First-principles data

Calculations on a Hf_Ti center in TiRhAs [Pnma] (site fraction 1/8) with PBEsol yield a substitution energy of -0.20 eV. With HSE06, we obtain for Ag substituting for Cu in PtNiCuAl3 [P3m1] (1 in 6) a substitution energy of 0.78 eV. With PET-OMAD-S+D3(BJ) (machine-learned potential), we obtain for a P_Se center (next to 2 Hf and 1 Ti) in Hf₃TiS₅Se₃ [Cm] (site fraction 1/9) a substitution energy of 1.81 eV. With SevenNet-l3i5 (machine-learned potential), we obtain for a vanadium-for-Al substitution (next to 9 Al and 3 Mn) in γ2-Mn₅Al₈ [R3m] (site fraction 1/16) a substitution energy of -1.06 eV. Calculations on a Mg_Zn center in zinc-blende ZnS (site fraction 1/16) with HSE06 (remark: doubtful: it includes the strain energy of another functional's geometry) yield a substitution energy of -1.13 eV. Calculations on a Sb_Ge center in TiGeO₄ [P2₁2₁2] (site fraction 1/8) with mBEEF (remark: doubtful: it includes the strain energy of another functional's geometry) yield a substitution energy of 1.61 eV. Calculations on a Si_In center (6-fold site) in CaMnIn₄Se₈ [R3m] (site fraction 1/8) with MACE-MPA-0 (machine-learned potential) yield a substitution energy of 1.03 eV. With SevenNet-0 (machine-learned potential), we obtain for a Zn_Al center in FeSi-type PdAl (site fraction 1/16) a substitution energy of 0.68 eV. Calculations on an I_S center (6-fold site) in BaHfS₃ [Cmmm] (site fraction 1/18) with WC (remark: doubtful: it includes the strain energy of another functional's geometry) yield a substitution energy of 1.14 eV. Calculations on a Sb_Si center in HfSiC₂ [P4̄m2] (site fraction 1/8) with PBEsol yield a substitution energy of 2.05 eV. Calculations on a Mn_Ru center in WRu₁₂ [Im3̄] (site fraction 1/24) with PBEsol yield a substitution energy of -0.09 eV. With r²SCAN+D3(BJ)+SOC, we obtain for a Ga_Zn center in BeZn₃Te₄ [P4̄3m] (site fraction 1/12) (remark: doubtful: it includes the strain energy of another functional's geometry) a substitution energy of 1.53 eV. Calculations on an In_Pb center (site 1 of 2) in NaScPb₂O₆ [R3] (site fraction 1/6) with HSE06 (remark: doubtful: it includes the strain energy of another functional's geometry) yield a substitution energy of 0.08 eV. Calculations on a Sn_Sb center in LiCu₂SbSe₄ [I4̄2m] (site fraction 1/4) with r²SCAN+SOC (remark: doubtful: it includes the strain energy of another functional's geometry) yield a substitution energy of -0.80 eV. Calculations on a P_Se center (site 2 of 3) in TiMoSe₃Te [P3m1] (site fraction 1/12) with HSE06 (remark: doubtful: it includes the strain energy of another functional's geometry) yield a substitution energy of 1.28 eV. Calculations on Bi substituting for Sb (4-fold site) in BaPd2Sb2 [P4/nmm] (1 in 12) with HSE06 yield a substitution energy of 0.29 eV.